First-principles data

Crystal  Symmetry  Theory  Remark  Directionally averaged hole effective mass (harmonic mean) [m₀]
O4 Si1 Zr1  P2, no. 3  PBEsol  doubtful  2.235
Al3 As1 P2  P3m1, no. 156  PBE+D4  -  0.378
As1 Ga1 In1 P1  I2$_1$2$_1$2$_1$, no. 24  PBE  doubtful: the gap is so narrow that the bands may be inverted  0.052
BaPTe3  P21/c  PBEsol  doubtful  0.701